First-principles data

At the AM05 level, In1 N1 Y3 (#221) ((001) in-plane biaxial strain of +1.5%) shows a density of states within about 0.2 eV of the Fermi level of 0.394 states/eV per atom, an energy relative to the unstrained cell of 6.179 meV/atom and a mean in-plane stress, positive in tension of 2.916 GPa. According to hybrid DFT (HSE06), Ba2Zn2Al (Immm) (on the lattice of Sr2Zn2Al) has a density of states within about 0.2 eV of the Fermi level of 0.630 states/eV per atom. According to MS2, Au1 Pt1 (#129) has a density of states within about 0.2 eV of the Fermi level of 0.942 states/eV per atom, a mean Fermi velocity of 3.983 10⁵ m/s and an energy relative to the CuPt type structure of 2.02 meV/atom. At the MS-B86bl level, Ba1 Ca1 Cu2 Zn2 (#164) shows a density of states within about 0.2 eV of the Fermi level of 0.573 states/eV per atom. According to r²SCAN+SOC, Cd2 S2 Sn1 Te1 (#156) has a density of states within about 0.2 eV of the Fermi level of 0.083 states/eV per atom. According to mBEEF, hcp Ag (#194) (+1.5% [11-20]/[0001] shear strain) has a density of states within about 0.2 eV of the Fermi level of 0.271 states/eV per atom, a mean Fermi velocity of 14.08 10⁵ m/s, an energy relative to the unstrained cell of 0.148 meV/atom and a shear stress of 0.271 GPa. At the DFT (r2SCAN) level, Hf1 Pt1 Re1 Se6 (#156) shows a density of states within about 0.2 eV of the Fermi level of 0.211 states/eV per atom, a spin polarisation near the Fermi level of -9.12 % and a largest spin moment on one atom of 2.094 μB. At the HISS+SOC level, As4 Ba2 Hf1 Rh2 Ti1 (#21) shows a density of states within about 0.2 eV of the Fermi level of 0.303 states/eV per atom. According to DFT (PBEsol), Cd1 Sn1 Sr1 Zn2 (#44) has a density of states within about 0.2 eV of the Fermi level of 0.379 states/eV per atom, a shear modulus (Hill average) of 23.14 GPa, a Young's modulus (Hill average) of 60.31 GPa, a Drude plasma energy (mean over directions) of 5.469 eV, a resistivity times mean free path, ρλ (mean over directions) of 14.21 10⁻¹⁶ Ω m² and a Poisson's ratio (Hill average) of 0.303. At the HSEsol+SOC level, Te2 Zr1 (#166) (under uniaxial strain of -1.2% in the [11-20] direction) shows a density of states within about 0.2 eV of the Fermi level of 0.193 states/eV per atom and a mean Fermi velocity of 4.939 10⁵ m/s. According to hybrid DFT (HSE06), In4 Pt1 (#221) has a density of states within about 0.2 eV of the Fermi level of 0.423 states/eV per atom. At the WC level, Ag1 Au1 Zn2 Zr2 (#187) (at p = 2.5 GPa) shows a density of states within about 0.2 eV of the Fermi level of 0.551 states/eV per atom. At the r²SCAN+SOC level, Mg2Ir3Sb (P-3m1) (remark: doubtful: the average over energy may be far from the value at the Fermi level itself, and can even change the other way) shows a density of states within about 0.2 eV of the Fermi level of 0.430 states/eV per atom. At the LDA (VWN) level, Nb3VC2Si2 (Pm) shows a density of states within about 0.2 eV of the Fermi level of 0.514 states/eV per atom. At the DFT (LDA) level, As1 Cu3 Se4 (#215) shows a density of states within about 0.2 eV of the Fermi level of 0.383 states/eV per atom. According to DFT (LDA), B2 RhIn ((110) in-plane biaxial strain of +0.8%) has a density of states within about 0.2 eV of the Fermi level of 0.601 states/eV per atom, a mean Fermi velocity of 4.052 10⁵ m/s, an energy relative to the unstrained cell of 1.390 meV/atom and a mean in-plane stress, positive in tension of 1.822 GPa.